compound & space group & case & functional & remark & γ_surf [J/m2] \\
\hline
titanium tritelluride(10-3) & P21/m, monoclinic & - & r2SCAN+rVV10 & perhaps lowered by a distortion & 0.26 \\
Ca4CoNi2C5 & C2/m & (111) surface & r2SCAN+rVV10 & - & 1.18 \\